Calculated properties

compound	symmetry	case	method	remark	result
Cu	No. 225	cleavage through a sheet of Mn on Cu sites in the (100) plane, Γ_Mn = 3.92 nm⁻² (1 per 4 primitive 2D cells), cell charge q = 0, cleaved between atomic planes spaced by 1.79 Å	r²SCAN	-	maximum atomic moment m_max at a rigid cleavage opening of 2.2 Å 4.07 μ_B; max. atomic magnetic moment (rigid cleavage, fully separated) 4.07 μ_B
HfN	No. 225	free-standing 1.05 nm diameter [110] nanowire, 24 atoms per unit cell, composition Hf₁₂N₁₂	PBEsol on rescaled r²SCAN geometries	another spin state competes	largest atomic moment, m_max 0.28 μ_B; lowest signed atom-resolved magnetic moment (positive along the largest moment) -0.01 μ_B; net total of the atom-resolved magnetic moments (24-atom cell) 0.65 μ_B
Mo₃Si	No. 223	free-standing 0.78 nm diameter [100] nanowire, 16 atoms per unit cell, composition Mo₁₂Si₄	r²SCAN	magnetic here, unlike the bulk, perhaps spuriously	largest atomic moment, m_max 0.46 μ_B; lowest signed atom-resolved magnetic moment (positive along the largest moment) -0.23 μ_B; net total of the atom-resolved magnetic moments (16-atom cell) 1.94 μ_B
Ta2Si	I4/mcm	free-standing 0.84 nm diameter [110] nanowire, 30 atoms per repeat, as Ta20Si10	RPBE on rescaled r²SCAN geometries	partly reconstructed from the ideal cut	largest atomic moment, m_max 0.16 μ_B; lowest signed atom-resolved magnetic moment (positive along the largest moment) -0.03 μ_B; net total of the atom-resolved magnetic moments (30-atom cell) 0.62 μ_B
Ta₂N	No. 164	free-standing 0.71 nm thick (10-10) film, 8 atomic planes, both surfaces truncated at the Ta plane 0.89 Å above the next Ta plane	r²SCAN	magnetic here, unlike the bulk, perhaps spuriously; functionals differ widely on its moments	largest atomic moment, m_max 0.18 μ_B; lowest signed atom-resolved magnetic moment (positive along the largest moment) 0.00 μ_B; net total of the atom-resolved magnetic moments (8-atom cell) 0.38 μ_B
VSi₂	No. 180	free-standing 0.65 nm diameter [2-1-10] nanowire, 12 atoms per unit cell, composition V₄Si₈	PBEsol on rescaled r²SCAN geometries	partly reconstructed from the ideal cut; functionals differ widely on its moments	largest atomic moment, m_max 0.51 μ_B; lowest signed atom-resolved magnetic moment (positive along the largest moment) -0.08 μ_B; net total of the atom-resolved magnetic moments (12-atom cell) 0.77 μ_B
Ru	No. 194	free-standing 1.17 nm thick (10-10) film, 10 atomic layers thick, both surfaces Ru-terminated and cut 0.78 Å above the subsurface layer, top surface covered by an ordered Cl overlayer of 8.7 atoms nm⁻²	PBEsol on rescaled r²SCAN geometries	functionals differ widely on its moments	largest atomic moment, m_max 0.16 μ_B; lowest signed atom-resolved magnetic moment (positive along the largest moment) 0.00 μ_B; net total of the atom-resolved magnetic moments (11-atom cell) 0.19 μ_B
Rh	No. 225	free-standing 2.96 nm thick (110) film, 22-atomic-layer-thick film	r²SCAN	magnetic here, unlike the bulk, perhaps spuriously; functionals differ widely on its moments	largest atomic moment, m_max 0.79 μ_B; lowest signed atom-resolved magnetic moment (positive along the largest moment) -0.04 μ_B; net total of the atom-resolved magnetic moments (22-atom cell) 2.62 μ_B
CoSi₂	No. 225	cleavage through a sheet of O on Si sites in the (111) plane, fluorite lattice, O sheet at 2.05 per nm² = 1 per 4 2D primitive cells, neutral cell, interplanar spacing at the cut 1.53 Å, Si termination on both cleaved faces	r²SCAN	r2SCAN probably overstates the clean faces' magnetism	max. atomic magnetic moment (rigid cleavage, fully separated) 0.33 μ_B
AlCo	No. 221	free-standing 2.11 nm diameter [100] nanowire, 88 atoms per unit cell, composition Al₄₄Co₄₄	r²SCAN on rescaled PBEsol geometries	another spin state competes	largest atomic moment, m_max 1.71 μ_B; lowest signed atom-resolved magnetic moment (positive along the largest moment) -0.96 μ_B; net total of the atom-resolved magnetic moments (88-atom cell) 10.59 μ_B
TaSi₂	No. 180	free-standing 1.18 nm diameter [2-1-10] nanowire, 36 atoms per unit cell, composition Ta₁₂Si₂₄	PBEsol on rescaled r²SCAN geometries	partly reconstructed from the ideal cut	largest atomic moment, m_max 0.11 μ_B; lowest signed atom-resolved magnetic moment (positive along the largest moment) -0.01 μ_B; net total of the atom-resolved magnetic moments (36-atom cell) 0.24 μ_B
AlNb₃	No. 223	free-standing 0.46 nm thick (100) film, 3 atomic planes, Al/Nb termination top and bottom	r²SCAN	magnetic here, unlike the bulk, perhaps spuriously; functionals differ widely on its moments	largest atomic moment, m_max 0.40 μ_B; lowest signed atom-resolved magnetic moment (positive along the largest moment) 0.00 μ_B; net total of the atom-resolved magnetic moments (7-atom cell) 1.67 μ_B